Computed values

formula & symmetry & functional & Ga-site Vzz [×10²¹ V/m²] & EFG asymmetry parameter η at the Ga site & magnitude of CQ(Ga) [MHz] & highest NQR transition frequency for Ga [MHz] \\
\hline
TiTaMoGa & P4mm, tetragonal & DFT-r2SCAN & -3.42 & 0.00 & 14.1 & 7.07 \\